Calculations on Pb$_\text{Au}$ (site 4 of 4) in Ba$_2$Au$_5$As$_3$ (C222, #21) (substituted fraction x = 1/15) with LDA (remark: doubtful: it includes the strain energy of another functional's geometry) yield a substitution energy of 0.38 eV.
Calculations on a (10-10)-oriented BaPd$_2$Au surface (R-3m, #166) (t$_{film}$ = 4.0 Å) with r2SCAN yield a surface energy of 1.01 J/m2.
With HSE06, we obtain for SrY$_2$F$_8$ (C2/m, #12) a median energy of the optical transitions of 15.15 eV.
Calculations on a (100)-oriented MgSc$_2$Ge$_2$ surface (P4/mbm, #127) (t$_{film}$ = 13.9 Å) with HSE06 (remark: doubtful: it includes the strain energy of another functional's geometry) yield a surface energy of 1.46 J/m2.